{"compound": "c-boron nitride", "system": "C_N, charge-state-specific ground-state geometry", "method": "hybrid DFT (HSE06)", "remark": "not checked against measurements", "relaxation volume (charge +1, Fermi level at the valence band top) [Å³]": 3.3, "relaxation volume (charge +1, Fermi level at the conduction band bottom) [Å³]": 3.8, "slope of the formation energy with tensile biaxial strain in the (001) plane (charge +1, Fermi level at the valence band top) [meV/%]": -130, "slope of the formation energy with tensile strain under uniaxial stress along [110] (charge +1, Fermi level at the valence band top) [meV/%]": -65}
{"compound": "bare Cu2O(111)", "system": "ordered monolayer of the sulfonic acid C4H10O3S (R-SO3H → RSO3* + H*, R = butyl, H* on a surface anion), 4.84 molecules per nm², 3 per cell", "method": "optB88-vdW on rev-vdW-DF2 geometries", "remark": "not checked against measurements; a non-stoichiometric surface may be more stable; not every molecule is bonded to the surface; protons moved, so the layer isn't quite the equation's product; includes a rearrangement of the surface", "reaction energy per molecule (from the uncoated surface and the gas, negative if favourable) [eV]": -2.11}
{"compound": "otherwise unpassivated Si(001)-(2×1)", "system": "reaction CH(CH3)2* → H* + C3H6(g) (β-hydride elimination; the group's β H atom goes to a surface Si atom that is two bonds from its site) at the two atoms of one dimer (Si-CH(CH3)2 and Si-H), periodic surface cell, 2.36 nm²", "method": "r2SCAN+rVV10", "remark": "a state with two lone dangling bonds may have a lower, spin-polarized form", "zero-point correction to the reaction energy (to the separated products) [eV]": -0.17}
{"compound": "Si0.5Ge0.5(100), with OH on each dimer's Si and H on its Ge, on alternate sides of the row, after replacing 3.3 OH per nm² by Cl", "system": "removal of one surface atom as GeCl4(g), 1.23 nm^2 surface supercell", "method": "HSE06//r2SCAN+rVV10", "remark": "not checked against measurements; an upper bound; one random arrangement of the alloy", "removal energy (at the easiest site found, with any ligands taken from the surface) [eV]": 7.74}
{"compound": "HfO2, polar orthorhombic phase (Pca21)", "system": "(101) orientation, -2% biaxial strain, uniform P reversal, SA pathway (O across the cation planes) via Pbcm", "method": "DFT-LDA", "remark": "not checked against measurements", "switching barrier [meV per formula unit]": 143.7, "spontaneous polarization (half the charge switched along c) [μC/cm²]": 66.0}
{"compound": "amorphous 1:3:2 indium-gallium-zinc oxide", "system": "O atom (bonded to 2 Ga and 1 Zn; 3.54 Å from the defect) at an O vacancy holding one H (charge +1; as H on metal; the missing O was bonded to 1 In and 2 Ga; nearest metals Ga at 1.8 Å, In at 2.1 Å, Ga at 2.8 Å, Ga at 3.2 Å and Ga at 3.2 Å)", "method": "HSE06 on r2SCAN geometries", "remark": "such values missed their lab check; a learned potential made the glass", "quadrupole coupling C_Q of ¹⁷O [MHz]": 4.32}
{"compound": "4H-silicon carbide", "system": "Vac_C–Ti_Si pair, 4H polytype, charge -1, spin 1/2, on the hexagonal site of C and the quasi-cubic site of Si, about Cs symmetry, nucleus: Si with 4 C at 1.85 to 1.89 Å, 3.12 Å from the atom with the most spin, mean of 2 alike", "method": "PBEsol on HSE06 geometries", "remark": "the isotropic part lacks core polarization", "isotropic ²⁹Si hyperfine coupling a [MHz]": -11.1, "axial ²⁹Si hyperfine coupling b (A∥ = a + 2b) [MHz]": 0.34}
{"compound": "low-density amorphous InGaZnO4 (5.53 g/cm³)", "system": "In atom (bonded to 5 O; to 6 O without the defect; 3.86 Å from the defect) at interstitial H (charge -1; as a hydroxyl; nearest metals Ga at 2.3 Å, Ga at 2.4 Å, Ga at 3.0 Å, Ga at 3.0 Å and Ga at 3.1 Å)", "method": "DFT (r2SCAN)", "remark": "not checked against measurements; a learned potential made the glass; metals trap two of the electrons, and in HSE06 such forms are almost never as stable as charge +1; includes a lasting rearrangement of the glass; without the cell's charged background, about 0.2 eV higher per unit of positive charge; with the core hole its sign may differ", "initial-state In 1s binding-energy shift (relative to its element's mean in the defect-free film) [eV]": 0.53, "initial-state In 1s binding-energy shift (relative to the same atom without the defect) [eV]": 0.39}
{"compound": "hydroxylated α-cristobalite SiO2(101) (single silanols, 4.9 OH/nm²)", "system": "C atom (in C3H7Cl2Si; bonded to 2 H and 2 C) of the adsorbed product of the step O-H* + Si(nPr)Cl3 → O-Si(nPr)Cl2* + HCl, surface concentration Γ = 0.61 nm⁻²", "method": "HSE06 ΔSCF on r2SCAN+rVV10 geometries", "remark": "its lab check passed, but had no case like this; the product may have lower forms", "core-level C 1s binding energy (from the vacuum level of the adsorbate-free surface, calibrated to one measured line) [eV]": 290.44}
{"compound": "the aqueous cleavage of the Si-N bond of Si(NH2)3-NHSiH3 (a cluster model of silicon nitride) by two HF", "system": "3 further explicit waters, etchant at 1 mol/L, its parts already together, associative path", "method": "LC-ωPBE-D3(BJ)/SMD//B3LYP-D4", "remark": "this method missed its lab check", "Gibbs energy of the third intermediate relative to the separated reactants (adduct, 25 °C) [kJ/mol]": -97.2, "Gibbs energy of the fourth intermediate relative to the separated reactants (adduct, 25 °C) [kJ/mol]": -60.2, "Gibbs energy of the fifth transition state relative to the separated reactants (H transfer, 25 °C) [kJ/mol]": -53.8, "Gibbs energy of the fifth intermediate relative to the separated reactants (adduct, 25 °C) [kJ/mol]": -57.9, "Gibbs energy of the sixth transition state relative to the separated reactants (Si-N breaks, 25 °C) [kJ/mol]": -46.8, "Gibbs energy of the product complex relative to the separated reactants (25 °C) [kJ/mol]": -104.9}
{"compound": "CH2C(C)C(C)CH2O* dissociation to CH2C(C)C(C)CH2* + O* at the (0001) surface of ruthenium", "method": "rev-vdW-DF2", "remark": "this method missed its lab check", "activation barrier from the adsorbed reactant [eV]": 0.48}
{"compound": "silicon nitride", "system": "N knock-on, β-Si3N4 structure type, one 17.2 eV recoil event along [0.03 -0.27 0.24 1] from a site on a threefold rotation axis with 3-fold silicon coordination, directed 41° away from a bonded neighbour, nitrogen atom 2.7 Å ahead lying 0.9 Å off the initial line of flight, 182-atom supercell at 0 K", "method": "r2SCAN molecular dynamics", "potential energy over the perfect crystal's (at 2.99 fs) [eV]": 3.20, "potential energy over the perfect crystal's (at 3.8 fs) [eV]": 4.83, "potential energy over the perfect crystal's (at 5.6 fs) [eV]": 7.29, "potential energy over the perfect crystal's (at 7.67 fs) [eV]": 7.55, "potential energy over the perfect crystal's (at 12.47 fs) [eV]": 10.52, "potential energy over the perfect crystal's (at 17.65 fs) [eV]": 11.71}